Calculations on the (100) surface of Pt8Ni (I4/mmm) (4.1 Å film) with HSE06 hybrid DFT yield a density of states within about 0.2 eV of the Fermi level of 0.625 states/eV per atom, a spin polarisation near the Fermi level of -45.47 % and a largest spin moment on one atom of 1.389 μB.
Calculations on a (100)-oriented surface of CaCu2Al2 intermetallic (P4/nmm, #129) (4.1 Å film) with MS-PBEl (remark: doubtful) yield a density of states within about 0.2 eV of the Fermi level of 0.556 states/eV per atom.
Calculations on a two-dimensional (2D) nanosheet of hafnium telluride (Hf3Te2) (I4/mmm, #139) (1 layer) with r2SCAN+D3(BJ) yield a density of states within about 0.2 eV of the Fermi level of 0.396 states/eV per atom.
Calculations on a (110)-oriented surface of VPdAu intermetallic (I4mm, #107) (3.9 Å film) with DFT (PBEsol) yield a density of states within about 0.2 eV of the Fermi level of 1.077 states/eV per atom and a spin polarisation near the Fermi level of 6.19 %.
Calculations on a (101)-oriented surface of titanium tungsten germanide (Ti4WGe3) (I4/mcm, #140) (11.3 Å film) with DFT (PBEsol) yield a density of states within about 0.2 eV of the Fermi level of 0.926 states/eV per atom.
With HSE06 hybrid DFT, we obtain for vanadium palladium nickel germanide (VPd2NiGe2) (P-4m2, #115) a density of states within about 0.2 eV of the Fermi level of 0.349 states/eV per atom, a spin polarisation near the Fermi level of -18.45 % and a largest spin moment on one atom of 2.248 μB.
With r2SCAN+rVV10, we obtain for the (100) surface of V8N (P42/mnm) (17.2 Å film) a density of states within about 0.2 eV of the Fermi level of 0.994 states/eV per atom.
With DFT (PBEsol), we obtain for the (101) surface of MnCo5 (P4/mmm) (7.1 Å film) (remark: doubtful) a density of states within about 0.2 eV of the Fermi level of 1.303 states/eV per atom, a spin polarisation near the Fermi level of -36.00 % and a largest spin moment on one atom of 1.818 μB.
Calculations on Hf5Zn intermetallic (Cmmm, #65) with DFT (PBEsol) yield a density of states within about 0.2 eV of the Fermi level of 0.943 states/eV per atom, a shear modulus (Hill average) of 44.68 GPa, a Young's modulus (Hill average) of 117.9 GPa, a Poisson's ratio (Hill average) of 0.320, a longitudinal speed of sound in a polycrystal of 3.574 km/s and a transverse speed of sound in a polycrystal of 1.840 km/s.
With DFT (PBEsol), we obtain for a (110)-oriented surface of HfTiFeIr intermetallic (F-43m, #216) (8.8 Å film) a density of states within about 0.2 eV of the Fermi level of 0.588 states/eV per atom and a largest spin moment on one atom of 0.001 μB.
Calculations on a (001) slab of barium gold germanide (Ba3Au2Ge4) (about 9 Å thick (on the ordered crystal's own axes)) with DFT (PBEsol) yield a density of states within about 0.2 eV of the Fermi level of 0.707 states/eV per atom.
With HSE06 hybrid DFT, we obtain for DyAgSi (P-62m) a density of states within about 0.2 eV of the Fermi level of 0.108 states/eV per atom, a spin polarisation near the Fermi level of 4.50 % and a largest spin moment on one atom of 5.048 μB.
With SG4, we obtain for W2IrRh intermetallic (P4/mmm, #123) a density of states within about 0.2 eV of the Fermi level of 0.452 states/eV per atom and a mean Fermi velocity of 7.151 10⁵ m/s.
Calculations on WMo2Co2 intermetallic (I4mm, #107) with HSE06 hybrid DFT yield a density of states within about 0.2 eV of the Fermi level of 0.346 states/eV per atom, a spin polarisation near the Fermi level of -13.35 % and a largest spin moment on one atom of 1.550 μB.
Calculations on a sheet of Si2Te3 (P-31m) (2 layers) with r2SCAN+rVV10 yield a density of states within about 0.2 eV of the Fermi level of 0.361 states/eV per atom.
With MS0, we obtain for Ir2CoAl intermetallic (P3m1, #156) a density of states within about 0.2 eV of the Fermi level of 0.855 states/eV per atom, a mean Fermi velocity of 2.625 10⁵ m/s, a spin polarisation near the Fermi level of -11.33 % and a largest spin moment on one atom of 1.642 μB.